DFT results

1. Rb₂K₃AuP₂ (space group P6₃/mmc, no. 194): r2SCAN+rVV10 shifted to the HSE06 gap theoretical absorption onset energy minus bandgap 0.51 eV, photon energy at which the direct absorption coefficient reaches 10 μm⁻¹ 2.13 eV, optical absorption coefficient for vertical transitions at a wavelength of 589 nm 8.5 per μm, ideal PCE at 0.5 μm absorber thickness (direct transitions only) 20.2 %
2. CdO (space group I4/mcm, no. 140): r2SCAN shifted to the HSE06 gap theoretical absorption onset energy minus bandgap 0.92 eV, photon energy at which the direct absorption coefficient reaches 10 μm⁻¹ 2.77 eV, optical absorption coefficient for vertical transitions at a wavelength of 589 nm 4.2 per μm, ideal PCE at 0.5 μm absorber thickness (direct transitions only) 10.2 %
3. La2SeS2 (space group Cmc21): r2SCAN+rVV10 shifted to the HSE06 gap theoretical absorption onset energy minus bandgap 0.62 eV, photon energy at which the direct absorption coefficient reaches 10 μm⁻¹ 3.00 eV, optical absorption coefficient for vertical transitions at a wavelength of 589 nm 1.3 per μm, ideal PCE at 0.5 μm absorber thickness (direct transitions only) 13.9 %
4. C₁₄H₁₀CdN₆S₂ (space group P1̄, no. 2): r2SCAN+rVV10 shifted to the HSE06 gap theoretical absorption onset energy minus bandgap 0.07 eV, photon energy at which the direct absorption coefficient reaches 10 μm⁻¹ 2.89 eV, optical absorption coefficient for vertical transitions at a wavelength of 589 nm 0.00 per μm, ideal PCE at 0.5 μm absorber thickness (direct transitions only) 5.9 %
5. Rb₂LiCoO₄ (space group Fddd, no. 70): r2SCAN+U shifted to the HSE06 gap theoretical absorption onset energy minus bandgap 0.01 eV, photon energy at which the direct absorption coefficient reaches 10 μm⁻¹ 2.69 eV, optical absorption coefficient for vertical transitions at a wavelength of 589 nm 0.00 per μm, ideal PCE at 0.5 μm absorber thickness (direct transitions only) 13.8 %
6. GaCrSe₃ (space group P2₁/m, no. 11): r2SCAN+rVV10 shifted to the HSE06 gap theoretical absorption onset energy minus bandgap 0.33 eV, photon energy at which the direct absorption coefficient reaches 10 μm⁻¹ 2.40 eV, optical absorption coefficient for vertical transitions at a wavelength of 589 nm 5.1 per μm, ideal PCE at 0.5 μm absorber thickness (direct transitions only) 21.5 %
7. Ag(BF₄)₃ (space group R3c, no. 161): r2SCAN shifted to the HSE06 gap theoretical absorption onset energy minus bandgap 0.01 eV, photon energy at which the direct absorption coefficient reaches 10 μm⁻¹ 1.90 eV, optical absorption coefficient for vertical transitions at a wavelength of 589 nm 16 per μm, ideal PCE at 0.5 μm absorber thickness (direct transitions only) 28.9 %
8. ZnAlAsSe (space group R3m, no. 160): r2SCAN shifted to the HSE06 gap theoretical absorption onset energy minus bandgap 0.14 eV, photon energy at which the direct absorption coefficient reaches 10 μm⁻¹ 3.72 eV, optical absorption coefficient for vertical transitions at a wavelength of 589 nm 0.00 per μm, ideal PCE at 0.5 μm absorber thickness (direct transitions only) 11.1 %
9. Th2H2Se3 (space group Immm): r2SCAN shifted to the HSE06 gap theoretical absorption onset energy minus bandgap 0.64 eV, photon energy at which the direct absorption coefficient reaches 10 μm⁻¹ 3.12 eV, optical absorption coefficient for vertical transitions at a wavelength of 589 nm 0.75 per μm, ideal PCE at 0.5 μm absorber thickness (direct transitions only) 12.8 %
10. Y2CS (space group R-3m): r2SCAN shifted to the HSE06 gap theoretical absorption onset energy minus bandgap 0.31 eV, photon energy at which the direct absorption coefficient reaches 10 μm⁻¹ 1.05 eV, optical absorption coefficient for vertical transitions at a wavelength of 589 nm 24 per μm, ideal PCE at 0.5 μm absorber thickness (direct transitions only) 9.6 %
11. Ba₅Bi₂O₉(O₂) (space group C2, no. 5): r2SCAN shifted to the HSE06 gap theoretical absorption onset energy minus bandgap 0.47 eV, photon energy at which the direct absorption coefficient reaches 10 μm⁻¹ 4.40 eV, optical absorption coefficient for vertical transitions at a wavelength of 589 nm 0.00 per μm, ideal PCE at 0.5 μm absorber thickness (direct transitions only) 3.3 %
12. Cs₂Sc₂PaSe₆ (space group C2/m, no. 12): r2SCAN+rVV10 shifted to the HSE06 gap theoretical absorption onset energy minus bandgap 0.03 eV, photon energy at which the direct absorption coefficient reaches 10 μm⁻¹ 4.07 eV, optical absorption coefficient for vertical transitions at a wavelength of 589 nm 5.2 per μm, ideal PCE at 0.5 μm absorber thickness (direct transitions only) 20.3 %